DFT results

r²SCAN run on V2Ni9Cu (P4/mmm) finished: plasma frequency = 2.37 eV, rms Fermi velocity = 2.11 ×10⁵ m/s, resistivity times mean free path = 22.4 ×10⁻¹⁶ Ω m², lowest plasma frequency = 1.90 eV, highest plasma frequency = 2.58 eV, resistivity times mean free path along best axis = 19.8 ×10⁻¹⁶ Ω m²